RbSc2Hf4B10O2 in P-6m2 was studied in r2SCAN, where its density ρ equals 8.29 g/cc, its E_compound − E_competing phases equals 73 meV atom⁻¹, its cohesive energy (E_coh) equals 6.75 eV atom⁻¹ and its D(EF) equals 0.23 per eV per atom.